Formula & Space group & Case & Theory & Result \\
\hline
Ta$_3$Cu$_5$ & P4/mmm & +2.4% (001) biaxial strain, out-of-plane dimension fixed & optB88-vdW & D(E) averaged from about 0.2 eV below to about 0.2 eV above E$_F$ 0.903 states/eV per atom \\
BSe & P6$_3$/mmc & - & LDA & D(E) averaged from about 0.2 eV below to about 0.2 eV above E$_F$ 0.190 states/eV per atom; ⟨v$_F$⟩ 10.48 10⁵ m/s; total-energy difference E − E_R3m 1119 meV per atom; shear modulus (VRH average) 86.27 GPa; polycrystalline Young's modulus (Hill) 204.9 GPa; VRH Poisson's ratio 0.187 \\